| Formula | Space group | Theory | Calculated VBM–CBM gap [eV] |
|---|---|---|---|
| Ca2Ir6B | Fm-3m | PBE | 0.00 |